At the r2SCAN+rVV10 level, a ferroelectric Pca2_1 ZrO2(001) film sandwiched between Ti-terminated TiN(111) electrodes under short-circuit conditions (8 cation planes thick, rock-salt TiN strained to fit the film, abrupt single-domain model, polarization counted from cubic fluorite, with 1/2 O added for each outermost cation at its top interface, polarized away from the top interface, planes counted from the interface that the polarization points away from) (remark: not checked against measurements) shows an out-of-plane polar displacement of cations relative to anions in cation layer 7 of 0.24 angstrom.
At the r2SCAN+rVV10 level, a wurtzite Al0.86Sc0.14N(0001) capacitor with Ti(0001) electrodes under short-circuit boundary conditions (8 cation layers, zigzag-chain ordered alloy, hcp Ti lattice-matched to the film, monodomain, layer 1 at the interface at the tail of P) (remark: not checked against measurements; an interface reacted) shows an out-of-plane polar displacement of cations relative to anions in cation layer 7 of 0.59 angstrom and an out-of-plane polar displacement of cations relative to anions in cation layer 8 of 0.61 angstrom.
According to r2SCAN+rVV10, a T-phase (P4mm) PbZr0.5Ti0.5O3 (001) layer between two grounded Cr (001) contacts (17 cation planes thick, ending in (Zr,Ti)O2, ordered alloy, bcc Cr strained to fit the film, abrupt single-domain model, planes counted from the interface that the polarization points away from) (remark: not checked against measurements) has an out-of-plane polar displacement of cations relative to anions in cation layer 7 of 0.34 angstrom, an out-of-plane polar displacement of cations relative to anions in cation layer 8 of 0.45 angstrom, an out-of-plane polar displacement of cations relative to anions in cation layer 9 of 0.34 angstrom, an out-of-plane polar displacement of cations relative to anions in cation layer 10 of 0.45 angstrom, an out-of-plane polar displacement of cations relative to anions in cation layer 11 of 0.34 angstrom and an out-of-plane polar displacement of cations relative to anions in cation layer 12 of 0.46 angstrom.
According to r2SCAN+rVV10, an MFM capacitor of tetragonal (P4mm) PbZr0.5Ti0.5O3 (001) with its Ir-terminated IrAl(001) top and bottom electrodes shorted (16 cation planes thick, ending in (Zr,Ti)O2 below and PbO above, ordered alloy, CsCl-type IrAl strained to fit the film, abrupt single-domain model, polarized toward the top interface, planes counted from the interface that the polarization points away from) (remark: not checked against measurements; the electrode is strained by up to 5.7%) has an out-of-plane polar displacement of cations relative to anions in cation layer 7 of 0.36 angstrom, an out-of-plane polar displacement of cations relative to anions in cation layer 8 of 0.48 angstrom, an out-of-plane polar displacement of cations relative to anions in cation layer 9 of 0.36 angstrom, an out-of-plane polar displacement of cations relative to anions in cation layer 10 of 0.48 angstrom, an out-of-plane polar displacement of cations relative to anions in cation layer 11 of 0.36 angstrom and an out-of-plane polar displacement of cations relative to anions in cation layer 12 of 0.48 angstrom.